Computed values

| Compound | Space group | System | Functional | Computed bandgap energy [eV] |
|---|---|---|---|---|
| TiTaMo3 | Fmm2 | (010) surface, 9.1 Å film | vdW-DF | 0.00 |